Compound; Space group; Functional; Result
Ru5AlGe4; P4/mmm; DFT-r2SCAN; density of states at the Fermi level 0.19 per eV per atom
PuRuSb; P-62m; DFT-r2SCAN; "EFG tensor eigenvalue V_zz for Sb 8.00 ×10²¹ V/m²; electric field gradient asymmetry η at the antimony nucleus 0.18; magnitude of e²qQ/h at the Sb site 105 MHz; highest Sb NQR frequency 31.3 MHz"
Sr12Zn2Co6O25; C2/m; r2SCAN+U; formation energy from the elements -2.25 eV/atom
WNi6Pd; P4/mmm; DFT-r2SCAN; calculated band-gap energy (incl. SOC) 0.00 eV
TlPtF6; R-3; r2SCAN shifted to the HSE06 gap; "refractive index extrapolated to infinite wavelength 1.82; ε_∞ 3.31; optical constant n at 589 nm 1.94; optical anisotropy Δn in the long-wavelength limit 0.057; Δn at 589 nm 0.093; photon energy hν at the 1 per micron onset of direct absorption 2.40 eV"
Li2CoOF3; P41; r2SCAN+U; "⟨q_Bader⟩(Li) 0.91 e; ⟨q_Bader⟩(Co) 1.80 e; ⟨q_Bader⟩(O) -1.14 e; ⟨q_Bader⟩(F) -0.83 e"
K2CuBr5; I4mm; r2SCAN+rVV10 shifted to the HSE06 gap; "calculated excess of the optical onset over the energy gap 0.03 eV; photon energy hν at the 10 per micron onset of direct absorption 0.88 eV; α_dir(589 nm) 32 per μm; ideal PCE at 0.5 μm absorber thickness (direct transitions only) 24.6 %"
SrMoNiP2; I-4m2; DFT-r2SCAN; "plasma energy 2.80 eV; r.m.s. Fermi speed 3.85 ×10⁵ m/s; product of electrical resistivity ρ and carrier mean free path λ 24.7 ×10⁻¹⁶ Ω m²; minimum plasma frequency 2.45 eV; largest intraband plasma frequency 2.95 eV; ρ_0λ along the best axis 23.6 ×10⁻¹⁶ Ω m²"
Cs3Rb2NaBr6; C2/m; r2SCAN+rVV10; "avg. Bader vol. (Cs) 40.3 Å3; avg. Bader vol. (Rb) 29.3 Å3; avg. Bader vol. (Na) 11.0 Å3; avg. Bader vol. (Br) 47.9 Å3"
CuZn2F6; Pnnm; r2SCAN+U; on-site magnetic moment m_Cu 0.81 μB
Mg8Cu2In; C2/m; DFT-r2SCAN; "hyperbolic bandwidth 0.00 eV; mean imaginary part of the interband dielectric function from 800 to 2500 nm 65"
Y2PdO4; Pbca; DFT-r2SCAN; calculated VBM–CBM gap 0.67 eV